{"compound": "AlGaInSb3", "space_group": "No. 6", "system": "neutral indium vacancy defect (site 2 of 2), 48-atom cell, μi = μi(pure element)", "method": "DFT-HSE06", "remark": "doubtful: it includes the strain energy of another functional's geometry", "formation energy [eV]": 2.52}
{"compound": "β-SeO2", "system": "silver substitutional on selenium (site 2 of 2), site fraction 1/8", "method": "r2SCAN+rVV10", "substitution energy [eV]": 2.87}
{"compound": "Ga3InN2As2(11-20) surface", "space_group": "No. 160", "system": "7.2-Å-thick slab", "method": "HSE12s+SOC", "ionization energy [eV]": 5.21}
{"compound": "2H-NbSe2", "space_group": "No. 194", "system": "chromium substitutional on niobium, site fraction 1/8", "method": "DFT-HSE06", "largest spin moment on one atom [μB]": 3.047}